Compound; Symmetry; Case; Functional; Remark; Result
Pd2AgCu5; I4/mmm; Au substituting for Cu (next to 2 Ag, 6 Cu and 4 Pd), 1 in 20; r²SCAN; -; density of states within about 0.4 eV of the Fermi level 0.317 states/eV per atom
MgPt3O6; Cmmm; Li substituting for Mg, 1 in 4; GGA-PBEsol; doubtful; "net spin moment of the cell 0.227 μB; largest spin moment on one atom 0.038 μB"